Calculated properties

crystal	space group	theory	result
Ca<sub>2</sub>CuAlO<sub>5</sub>	Ima2	hybrid DFT (HSE06)	largest sphere-integrated Cu moment magnitude 1.00 μ_B; largest sphere-integrated O moment magnitude 0.11 μ_B
PaVI<sub>6</sub>	P-31m	r2SCAN+U+rVV10 shifted to the HSE06 gap	n<sub>⊥c</sub> (λ = 589 nm) 2.10; real part of the refractive index for E ∥ c at 589 nm 2.27